formula, system, method, reacting Hf-Cl distance at the transition state [Å], reacting Cl-Ru distance at the transition state [Å]
bare Ru(0001), "reaction HfCl4 → HfCl3* + Cl* at a full inhibitor layer of benzotriazole (bound by benzotriazole → C6H5N3*; 1.9 per nm²), less one molecule per cell,, 1.57 nm² cell", r2SCAN+rVV10, 3.16, 2.53